Simulation summary

an Al adatom on Mo(110) was studied in r²SCAN+rVV10, where its distance to the nearest Mo atom (at its lowest site) equals 2.55 Å, its height above the clean surface's outermost atom (at its lowest site) equals 1.93 Å, its Bader charge (at its lowest site) equals 0.57 e and its magnitude of its Hirshfeld spin moment (at its lowest site) equals 0.00 μB.